According to r2SCAN meta-GGA, the La-Y-Al compound LaYAl4 (F-43m, No. 216) has an electrons per atom (filled shells, Al 3p) of 2.2 and a band centre from the Fermi level (filled shells, Al 3p) of -2.99 eV. According to r2SCAN+U, bismuth nickel tin oxide (Bi2NiSnO6) (P2_1/c, No. 14) has an electrons per atom (filled shells, Sn 5s) of 0.6, a band centre from the valence band top (filled shells, Sn 5s) of -6.98 eV, an electrons per atom (filled shells, Sn 5p) of 0.9, a band centre from the valence band top (filled shells, Sn 5p) of -4.58 eV, an electrons per atom (filled shells, O 2p) of 5.1 and a band centre from the valence band top (filled shells, O 2p) of -2.85 eV. According to r2SCAN meta-GGA, BaCaGa2 (Cmcm) has an electrons per atom (filled shells, Ba 5p) of 6.0, a band centre from the Fermi level (filled shells, Ba 5p) of -14.23 eV, an electrons per atom (filled shells, Ga 4s) of 1.1, a band centre from the Fermi level (filled shells, Ga 4s) of -6.67 eV, an electrons per atom (filled shells, Ga 4p) of 2.8 and a band centre from the Fermi level (filled shells, Ga 4p) of -2.34 eV. At the r2SCAN+rVV10 level, C30H38O6 (P-1) shows an electrons per atom (filled shells, C 2p) of 2.8, a band centre from the valence band top (filled shells, C 2p) of -4.73 eV, an electrons per atom (filled shells, H 1s) of 0.7, a band centre from the valence band top (filled shells, H 1s) of -5.14 eV, an electrons per atom (filled shells, O 2p) of 4.5 and a band centre from the valence band top (filled shells, O 2p) of -4.31 eV. At the r2SCAN meta-GGA level, the Nb-V-Ru compound Nb2VRu (P4/mmm, No. 123) shows an electrons per atom (filled shells, Nb 4d) of 4.2, a band centre from the Fermi level (filled shells, Nb 4d) of -2.46 eV, an electrons per atom (filled shells, V 3d) of 3.9, a band centre from the Fermi level (filled shells, V 3d) of -1.44 eV, an electrons per atom (filled shells, Ru 4d) of 7.3 and a band centre from the Fermi level (filled shells, Ru 4d) of -3.12 eV. According to r2SCAN+rVV10, Cu2IBr (I-42d, No. 122) has an electrons per atom (filled shells, Cu 3d) of 9.9, a band centre from the valence band top (filled shells, Cu 3d) of -1.61 eV, an electrons per atom (filled shells, I 5p) of 5.4, a band centre from the valence band top (filled shells, I 5p) of -4.11 eV, an electrons per atom (filled shells, Br 4p) of 5.5 and a band centre from the valence band top (filled shells, Br 4p) of -4.92 eV. According to r2SCAN meta-GGA, the Ni-Ru-Zn-Al compound NiRuZnAl (F-43m, No. 216) has an electrons per atom (filled shells, Al 3p) of 2.5 and a band centre from the Fermi level (filled shells, Al 3p) of -3.88 eV. At the r2SCAN meta-GGA level, ReIr (P-6m2) shows an electrons per atom (filled shells, Re 5d) of 5.9, a band centre from the Fermi level (filled shells, Re 5d) of -3.59 eV, an electrons per atom (filled shells, Ir 5d) of 7.8 and a band centre from the Fermi level (filled shells, Ir 5d) of -4.24 eV.